Q: What does r2SCAN on HSE06 geometries give for substitutional indium neighboring a native silicon interstitial in Si (charge 0, spin 1/2, about Cs symmetry, nucleus: Si with 4 Si at 2.35 to 2.37 Å, 2.8 Å from the atom with the most spin) (remark: probably depends on the cell's size)?
A: The atomic spin population (Voronoi partitioning) is 0.010 electrons.